Computed values

With MACE-MPA-0 (machine-learned potential), we obtain for WC-type tantalum nitride (biaxial ε_∥ = -3%, (0001) plane) (remark: without LO-TO splitting) a highest phonon wavenumber at q = 0 (without LO–TO splitting) of 507 cm^-1.
Calculations on LiAg2H6 [P321] with SevenNet-0 (machine-learned potential) (remark: doubtful: it relaxed to a cell whose proportions differ from the given one's by over 8%; without LO-TO splitting) yield a highest phonon wavenumber at q = 0 (without LO–TO splitting) of 2036 cm^-1.
With PBEsol, we obtain for Mg3Zn2CdSe6 [P31m] (remark: without LO-TO splitting) a highest phonon wavenumber at q = 0 (without LO–TO splitting) of 290 cm^-1.
With PBEsol, we obtain for K5AgS3 [P-62m] (remark: without LO-TO splitting) a highest phonon wavenumber at q = 0 (without LO–TO splitting) of 259 cm^-1.